Calculated properties

Formula	Case	Method	Remark	Result
gas-phase ligand exchange MoO2(acac)2 + Al(CH3)2Cl → MoO2(acac)Cl + Al(acac)(CH3)2	acac: acetylacetonate	PW6B95-D3(BJ)//ωB97X-D3(BJ)	not checked against measurements	molar reaction enthalpy ΔrH at T = 298 K -82.8 kJ/mol
vapor-phase conversion of TiF₄ and In(CH₃)₃ into Ti(CH₃)F₃ and In(CH₃)₂F by exchange of ligands	-	CCSD(T)//ωB97X-D3(BJ)	not checked against measurements	molar reaction enthalpy ΔrH at T = 298 K 65.9 kJ/mol
gas-phase silylation reaction RhCl(PF₃)₂ + SiHCl₃ → Rh(SiCl₃)(PF₃)₂ + HCl	-	PW6B95-D3(BJ)//ωB97X-D3(BJ)	not checked against measurements; an atom bridges the metal and another atom in the product	molar reaction enthalpy ΔrH at T = 298 K -1.0 kJ/mol
gas-phase reaction Ru(C2H5)Cp(CO)2 + Si(OH)(OSiH3)3 → Ru(OSi(OSiH3)3)Cp(CO)2 + C2H6	second reactant: a molecular model of a lone silanol; surface modeled: silica	PBE0-D3(BJ)//ωB97X-D3(BJ)	not checked against measurements	molar reaction enthalpy ΔrH at T = 298 K -19.0 kJ/mol
the gas-phase ligand exchange TiF4 + Ga(CH3)3 → Ti(CH3)F3 + Ga(CH3)2F	-	ωB97M-V//ωB97X-D3(BJ)	not checked against measurements	molar reaction enthalpy ΔrH at T = 298 K 54.0 kJ/mol; free enthalpy of reaction ΔrG at 100 °C and 1 bar 45.0 kJ/mol; free enthalpy of reaction ΔrG at 200 °C and 1 bar 42.3 kJ/mol; free enthalpy of reaction ΔrG at 300 °C and 1 bar 39.6 kJ/mol; free enthalpy of reaction ΔrG at 400 °C and 1 bar 36.7 kJ/mol
gas-phase silylation reaction RuF₅ + Si₂Cl₆ → Ru(SiCl₃)F₄ + SiCl₃F	-	CCSD(T)//ωB97X-D3(BJ)	not checked against measurements; a species has a lower, rearranged form	molar reaction enthalpy ΔrH at T = 298 K -312.8 kJ/mol
gas-phase reaction Sc(OH)₂Br + H₂O → Sc(OH)₃ + HBr	-	PBE0-D3(BJ)//ωB97X-D3(BJ)	the same calculation in ωB97M-V missed its lab check on transition metals' reaction enthalpies; a structure keeps a stray imaginary mode	molar reaction enthalpy ΔrH at T = 298 K 56.8 kJ/mol
the gas-phase protolysis CrO2Cl2 + CH3OH → CrO2(CH3O)Cl + HCl	-	ωB97M-V//ωB97X-D3(BJ)	this method missed its lab check on transition metals' reaction enthalpies	molar reaction enthalpy ΔrH at T = 298 K -8.1 kJ/mol; free enthalpy of reaction ΔrG at 100 °C and 1 bar -4.4 kJ/mol; free enthalpy of reaction ΔrG at 200 °C and 1 bar -3.0 kJ/mol; free enthalpy of reaction ΔrG at 300 °C and 1 bar -1.8 kJ/mol; free enthalpy of reaction ΔrG at 400 °C and 1 bar -0.5 kJ/mol
gas-phase protolysis Hf(N(CH3)2)3Cp + CH3OH → Hf(N(CH3)2)2(CH3O)Cp + HN(CH3)2	-	ωB97M-V//ωB97X-D3(BJ)	this method missed its lab check on transition metals' reaction enthalpies	molar reaction enthalpy ΔrH at T = 298 K -71.3 kJ/mol; free enthalpy of reaction ΔrG at 100 °C and 1 bar -76.7 kJ/mol; free enthalpy of reaction ΔrG at 200 °C and 1 bar -77.6 kJ/mol; free enthalpy of reaction ΔrG at 300 °C and 1 bar -78.3 kJ/mol; free enthalpy of reaction ΔrG at 400 °C and 1 bar -78.8 kJ/mol
gas-phase reaction of the iridium amidinate complex Ir(Me-amd)(CO)₂ with atomic oxygen to form Ir(CH₃NC(CH₂)NCH₃)(CO)₂ and OH	Me-amd: N,N'-dimethylacetamidinate	PW6B95-D3(BJ)//ωB97X-D3(BJ)	the same calculation in ωB97M-V missed its lab check on transition metals' reaction enthalpies	molar reaction enthalpy ΔrH at T = 298 K -32.2 kJ/mol
gas-phase oxidative addition NbHCp2 + N2H4 → NbH(NH2)2Cp2	-	r2SCAN-D4//ωB97X-D3(BJ)	the same calculation in ωB97M-V missed its lab check on transition metals' reaction enthalpies	molar reaction enthalpy ΔrH at T = 298 K -212.0 kJ/mol
the gas-phase ligand exchange SnHCl + SiH4 → SnH2 + SiH3Cl	-	PBE0-D3(BJ)//ωB97X-D3(BJ)	not checked against measurements	molar reaction enthalpy ΔrH at T = 298 K 50.1 kJ/mol
the gas-phase reaction Ru(chd)(CO)2 + HOSiH2OSiH2OH → RuH(OSiH2OSiH2OH)(chd)(CO)2	second reactant: a molecular model of a pair of neighbouring silanols; surface modeled: silica; chd: 1,3-cyclohexadiene	ωB97M-V//ωB97X-D3(BJ)	not checked against measurements; the new group bends back onto the metal, which a surface may not allow	molar reaction enthalpy ΔrH at T = 298 K -72.8 kJ/mol; free enthalpy of reaction ΔrG at 100 °C and 1 bar 7.7 kJ/mol; free enthalpy of reaction ΔrG at 200 °C and 1 bar 29.6 kJ/mol; free enthalpy of reaction ΔrG at 300 °C and 1 bar 51.3 kJ/mol; free enthalpy of reaction ΔrG at 400 °C and 1 bar 72.9 kJ/mol
gas-phase reaction between SnCl₂ and GeH₃ yielding SnCl and GeH₃Cl by abstraction	-	PBE0-D3(BJ)//ωB97X-D3(BJ)	-	molar reaction enthalpy ΔrH at T = 298 K -7.7 kJ/mol
vapor-phase conversion of ScBr₃ and Al(C₂H₅)₃ into Sc(C₂H₅)Br₂ and Al(C₂H₅)₂Br by exchange of ligands	-	PW6B95-D3(BJ)//ωB97X-D3(BJ)	not checked against measurements	molar reaction enthalpy ΔrH at T = 298 K 18.4 kJ/mol
gas-phase abstraction Cu(Me-amd) + OH → Cu(CH₃NC(CH₃)NCH₂) + H₂O	Me-amd: N,N'-dimethylacetamidinate	PBE0-D3(BJ)//ωB97X-D3(BJ)	the same calculation in ωB97M-V missed its lab check on transition metals' reaction enthalpies	molar reaction enthalpy ΔrH at T = 298 K -166.5 kJ/mol
vapor-phase conversion of TaH₃I₂ and AlH₃ into TaH₄I and AlH₂I by exchange of ligands	-	ωB97M-V//ωB97X-D3(BJ)	not checked against measurements	molar reaction enthalpy ΔrH at T = 298 K 33.1 kJ/mol; free enthalpy of reaction ΔrG at 100 °C and 1 bar 28.1 kJ/mol; free enthalpy of reaction ΔrG at 200 °C and 1 bar 26.0 kJ/mol; free enthalpy of reaction ΔrG at 300 °C and 1 bar 23.9 kJ/mol; free enthalpy of reaction ΔrG at 400 °C and 1 bar 21.5 kJ/mol
the gas-phase ligand exchange Ga(C2H5)3 + In(CH3)3 → Ga(C2H5)2(CH3) + In(C2H5)(CH3)2	-	CCSD(T)//ωB97X-D3(BJ)	not checked against measurements	molar reaction enthalpy ΔrH at T = 298 K 0.8 kJ/mol
the gas-phase protolysis SiBr4 + CH3CH(CH3)OH → SiBr3OCH(CH3)2 + HBr	-	ωB97M-V//ωB97X-D3(BJ)	-	molar reaction enthalpy ΔrH at T = 298 K -41.3 kJ/mol; free enthalpy of reaction ΔrG at 100 °C and 1 bar -33.2 kJ/mol; free enthalpy of reaction ΔrG at 200 °C and 1 bar -30.3 kJ/mol; free enthalpy of reaction ΔrG at 300 °C and 1 bar -27.5 kJ/mol; free enthalpy of reaction ΔrG at 400 °C and 1 bar -24.6 kJ/mol
gas-phase HBr activation by Ni(CO)₃ through oxidative addition to yield NiHBr(CO)₃	-	PW6B95-D3(BJ)//ωB97X-D3(BJ)	the same calculation in ωB97M-V missed its lab check on transition metals' reaction enthalpies	molar reaction enthalpy ΔrH at T = 298 K 2.9 kJ/mol
gas-phase reaction of the rhodium amidinate complex Rh(Me-amd)(CO)₂ with atomic fluorine to form Rh(CH₃NC(CH₃)NCH₂)(CO)₂ and HF	Me-amd: N,N'-dimethylacetamidinate	ωB97M-V//ωB97X-D3(BJ)	this method missed its lab check on transition metals' reaction enthalpies	molar reaction enthalpy ΔrH at T = 298 K -203.6 kJ/mol; free enthalpy of reaction ΔrG at 100 °C and 1 bar -207.2 kJ/mol; free enthalpy of reaction ΔrG at 200 °C and 1 bar -208.6 kJ/mol; free enthalpy of reaction ΔrG at 300 °C and 1 bar -210.2 kJ/mol; free enthalpy of reaction ΔrG at 400 °C and 1 bar -211.8 kJ/mol
vapor-phase conversion of SnCl₂ and GeH₄ into SnHCl and GeH₃Cl by exchange of ligands	-	r2SCAN-D4//ωB97X-D3(BJ)	not checked against measurements	molar reaction enthalpy ΔrH at T = 298 K 89.2 kJ/mol
gas-phase insertion reaction of SiCl₂ with Nb(CH₃)₃Cl₂ giving Nb(SiCl₃)(CH₃)₃Cl	-	PW6B95-D3(BJ)//ωB97X-D3(BJ)	the same calculation in ωB97M-V missed its lab check on transition metals' reaction enthalpies	molar reaction enthalpy ΔrH at T = 298 K -99.0 kJ/mol
gas-phase reaction WCl5 + Si(NH2)(OSiH3)3 → W(NHSi(OSiH3)3)Cl4 + HCl	second reactant: a molecular model of an amino group on oxide; surface modeled: silicon oxynitride	PW6B95-D3(BJ)//ωB97X-D3(BJ)	not checked against measurements; strong spin-orbit coupling is left out	molar reaction enthalpy ΔrH at T = 298 K -33.2 kJ/mol
the gas-phase protolysis NiCp(NO) + N2H4 → Ni(NH2NH)(NO) + CpH	-	ωB97M-V//ωB97X-D3(BJ)	this method missed its lab check on transition metals' reaction enthalpies; spin-contaminated	molar reaction enthalpy ΔrH at T = 298 K 134.8 kJ/mol; free enthalpy of reaction ΔrG at 100 °C and 1 bar 120.0 kJ/mol; free enthalpy of reaction ΔrG at 200 °C and 1 bar 116.0 kJ/mol; free enthalpy of reaction ΔrG at 300 °C and 1 bar 112.0 kJ/mol; free enthalpy of reaction ΔrG at 400 °C and 1 bar 108.0 kJ/mol
vapor-phase conversion of Hf(CH₃)₂Cl₂ and Al(CH₃)₃ into Hf(CH₃)₃Cl and Al(CH₃)₂Cl by exchange of ligands	-	r2SCAN-D4//ωB97X-D3(BJ)	not checked against measurements	molar reaction enthalpy ΔrH at T = 298 K 35.4 kJ/mol
gas-phase ligand substitution of RuCl₂(CO)₃ with SiH₃N(CH₃)₂, giving Ru(N(CH₃)₂)Cl(CO)₃ and releasing SiH₃Cl	-	CCSD(T)//ωB97X-D3(BJ)	not checked against measurements	molar reaction enthalpy ΔrH at T = 298 K -22.0 kJ/mol
gas-phase silylation MoO2(acac)2 + SiH2Cl2 → MoO2(SiHCl2)(acac) + Hacac	Hacac: acetylacetone (enol), acac: acetylacetonate	r2SCAN-D4//ωB97X-D3(BJ)	not checked against measurements; a species has a lower, rearranged form	molar reaction enthalpy ΔrH at T = 298 K 97.4 kJ/mol
vapor-phase conversion of MoO₂I₂ and Al(C₂H₅)₃ into MoO₂(C₂H₅)I and Al(C₂H₅)₂I by exchange of ligands	-	PBE0-D3(BJ)//ωB97X-D3(BJ)	not checked against measurements	molar reaction enthalpy ΔrH at T = 298 K -52.0 kJ/mol
gas-phase HF activation by Ru(C₆H₆) through oxidative addition to yield RuH(C₆H₆)F	-	CCSD(T)//ωB97X-D3(BJ) (ωB97X-V for some structures)	the same calculation in ωB97M-V missed its lab check on transition metals' reaction enthalpies	molar reaction enthalpy ΔrH at T = 298 K -165.5 kJ/mol
gas-phase reaction between WBr₅ and GeH₃ yielding WBr₄ and GeH₃Br by abstraction	-	ωB97M-V//ωB97X-D3(BJ)	this method missed its lab check on transition metals' reaction enthalpies; strong spin-orbit coupling is left out	molar reaction enthalpy ΔrH at T = 298 K -182.5 kJ/mol; free enthalpy of reaction ΔrG at 100 °C and 1 bar -181.0 kJ/mol; free enthalpy of reaction ΔrG at 200 °C and 1 bar -180.1 kJ/mol; free enthalpy of reaction ΔrG at 300 °C and 1 bar -179.1 kJ/mol; free enthalpy of reaction ΔrG at 400 °C and 1 bar -178.0 kJ/mol